Simulation summary

hydroxylated hexagonal La2O3(0001) (10.0 OH/nm²), Br atom (bonded to 2 La of the surface; accepting 2 H bonds from O) of reacted HBr (split into Br (on La) and H (on O)), coverage 0.83 × 10¹⁴ cm⁻²; r²SCAN on r²SCAN+rVV10 geometries (remark: one of several forms of this termination; the surface is metastable, as it has a lower form; other products may be lower); Br Bader charge (ground state) -0.78 e
amorphous SiO2 surface at a coverage of 4.1 OH per nm², Br atom (in a molecule with no bond to the surface; bonded to Ti; one of 4 alike) of intact adsorbed TiBr4, coverage 0.69 × 10¹⁴ cm⁻²; r²SCAN on r²SCAN+rVV10 geometries (remark: one small patch, and a learned potential made the glass; the surface is metastable, as it has a lower form); Br Bader charge (ground state) -0.41 e; Bader charge on Br in the core-hole state, including the charge of the hole 0.16 e; increase in the adsorbate's Bader electron population with the core hole (an overestimate of the charge transfer) 0.06; range (max − min) of Br 3d5/2 shifts over like atoms in the initial-state approximation 0.18 eV
β-Si3N4(10-10) with 4.5 NH2 and 4.5 NH per nm², Br atom (no bond to the surface; accepting 3 H bonds from N) of reacted HBr (split into Br (with no bond to the surface) and H (on N)), coverage 0.76 per nm²; r²SCAN on r²SCAN+rVV10 geometries (remark: other products may be lower); Br Bader charge (ground state) -0.80 e; Bader charge on Br in the core-hole state, including the charge of the hole 0.04 e; increase in the adsorbate's Bader electron population with the core hole (an overestimate of the charge transfer) 0.17
NiSi (Pnma), Br trapped at a vacancy of Si, Br coordinated by 6 Ni and 2 Si; r2SCAN; Br Bader charge -0.37 e; V_Bader(Br) 16.9 Å^3
hydroxylated monoclinic ZrO2(-111), with 4.5 bridging OH per nm², Br atom (bonded to Hf; one of 2 alike) of intact adsorbed HfBr4, coverage 0.75 per nm²; r²SCAN on r²SCAN+rVV10 geometries (remark: a bond of the surface opens); Br Bader charge (ground state) -0.62 e; Bader charge on Br in the core-hole state, including the charge of the hole 0.10 e; increase in the adsorbate's Bader electron population with the core hole (an overestimate of the charge transfer) 0.20; range (max − min) of Br 3d5/2 shifts over like atoms in the initial-state approximation 0.29 eV
bare a-Al2O3 surface, Br atom (bonded to Al of the surface) of reacted HBr (split into Br (on Al) and H (on O)), coverage 0.90 × 10¹⁴ cm⁻²; r²SCAN on r²SCAN+rVV10 geometries (remark: one small patch, and a learned potential made the glass; other products may be lower); Br Bader charge (ground state) -0.80 e; Bader charge on Br in the core-hole state, including the charge of the hole 0.06 e; increase in the adsorbate's Bader electron population with the core hole (an overestimate of the charge transfer) 0.14